DFT results

compound, space group, case, functional, remark, result, lab value
BaIn2SnO6, R-3, -, r2SCAN+rVV10, -, electron effective mass 0.34 m₀, -
CoIrPt4Al8, C2/m, -, HSE06, -, volume 15 Å³/atom, -
SiP2O6F2, P-3, -, r²SCAN, -, electron effective mass 0.54 m₀, -
Mg3NbAu4, P4/mmm, -, MACE-MPA-0 (machine-learned potential), -, volume 18 Å³/atom, -
SrAu5Zn, I-4m2, at 10 GPa, r²SCAN, -, cell length a 6.995 Å; c lattice constant 5.210 Å; volumetric mass density 14.82 g cm⁻³; average nearest-neighbor distance ⟨d_NN⟩ 2.744 Å; shortest Sr–neighbor distance in the first coordination shell 3.002 Å; maximum first-shell bond length around strontium 3.250 Å, -
TiW2Mn, P4/nmm, -1.2% isotropic strain within the (001) plane, PBEsol, -, volume 14 Å³/atom, -
Ca2RuCuO6, R3, with the lattice vectors of Ca2RuAgO6, PBEsol, -, net magnetic moment μ 0.1 μB/atom, -
Li2ZnSiS4, I-4, -, PET-MAD-S 1.6 (machine-learned potential), -, single-crystal elastic constant C44 34.28 GPa; isotropic Poisson ratio (VRH) 0.292; polycrystalline longitudinal sound velocity 5.526 km/s; polycrystalline transverse sound velocity 2.997 km/s; θ_D from elastic constants 370.9 K, -
Nb3WAl2B2, P3m1, -, HSE06, -, volume 15 Å³/atom, -
CrAlF6, P4/mmm, P4/mmm order with 33% unlike pairs, HSE06, -, max. atomic spin moment m_s 2.532 μ_B; relative energy vs. Fm-3m ordering 21.14 meV per atom, -
Hf3ScBi2As2, P3m1, -, HSE06, -, volume 23 Å³/atom, -
Na2MnS2, Ibam, -, rMS-RPBEl, not the ground state, net magnetic moment μ 1.0 μB/atom, -
MgIrF6, R-3, -, r²SCAN, -, volume 12 Å³/atom, -
Au3InSb2, Cmcm, +2% axial strain along [100] at fixed cross-section, N12, -, electronic DOS in a window of about ±0.4 eV centered on the Fermi energy 0.379 states/eV per atom, -
AgCdSeF, P4/nmm, -, PET-MAD-S 1.6 (machine-learned potential), -, single-crystal elastic constant C11 99.23 GPa; single-crystal elastic constant C12 68.48 GPa; single-crystal elastic constant C13 41.78 GPa; single-crystal elastic constant C33 93.60 GPa; single-crystal elastic constant C44 -9.79 GPa, -
Mg3Cd3Se2Te4, P3m1, -, PBEsol, without LO-TO splitting, ω_max(Γ) 299 cm-1, -
Sr3MgFe2O9, P-3m1, -4.5% isotropic strain within the (0001) plane, DD-RSH-CAM, -, computed lowest direct band-gap energy E_dir 1.324 eV; max. atomic spin moment m_s 3.568 μ_B, -
Li4Sn2S5O, Cm, -, PBEsol, -, bulk modulus K 38 GPa, -
CaAgS2, P4/mmm, -, PBEsol, -, volume 20 Å³/atom, -
Lu6Al2O, Fm-3m, -, r²SCAN, -, volumetric mass density 9.342 g cm⁻³; average nearest-neighbor distance ⟨d_NN⟩ 2.530 Å; cell length a 9.268 Å; mean distance between the aluminum site and the 12 closest atoms 3.277 Å, -
epsilon-MoO3, -, -, r²SCAN, -, optical transition energy (median) 5.899 eV, -
Ni2CuAl, Pmmn, -, r²SCAN, -, electronic DOS in a window of about ±0.2 eV centered on the Fermi energy 0.411 states/eV per atom, -
RbTaH6, Pmmm, at p = 2.5 GPa, rVV10, -, electronic DOS in a window of about ±0.2 eV centered on the Fermi energy 0.264 states/eV per atom, -
Mg2Si, Fm-3m, +2.4% uniaxial strain along [111], optB88-vdW, -, E_strain 3.930 meV per atom; axial stress under uniaxial loading (tensile positive) 2.427 GPa, -
scheelite-type LuVO4, -, -3.6% isotropic strain within the (110) plane, HSE06, -, computed E_g 3.8 eV, unstrained LuVO4 (I41/amd): band gap 3.8 eV (single crystal)
Ga2In5As2Sb5, R3m, -, PBEsol, -, formation energy per atom -0.1 eV atom⁻¹, -
Kr, P6_3/mmc, at p = 2 GPa, MS-B86bl, -, electron effective mass 0.44 m₀, "Kr (solid, Fm-3m) at ambient pressure: electron mass 0.5 m_e (from Wannier series of methyl iodide impurity, impurity absorption spectra)"
stannite Cu2HgSiTe4, I-42m, -, PBEsol, -, volume 27 Å³/atom, -
KNiO6I, P312, -, LC-ωPBE, -, computed lowest direct band-gap energy E_dir 8.558 eV, -
LuBiAl2O6, P4/mmm, -, SevenNet-l3i5 (machine-learned potential), -, volume 10 Å³/atom, -
W4TeS7, R3m, -, r2SCAN+rVV10, -, volumetric mass density 7.759 g cm⁻³; average nearest-neighbor distance ⟨d_NN⟩ 2.434 Å; cell length a 6.423 Å; c lattice constant 19.54 Å; mean distance between the tungsten site and the 6 closest atoms 2.449 Å, -
AgInSTe, R3m, -, HSE06, -, single-crystal elastic constant C33 71.63 GPa; single-crystal elastic constant C44 11.24 GPa; isotropic Poisson ratio (VRH) 0.405; polycrystalline longitudinal sound velocity 3.303 km/s; polycrystalline transverse sound velocity 1.322 km/s; θ_D from elastic constants 144.2 K, -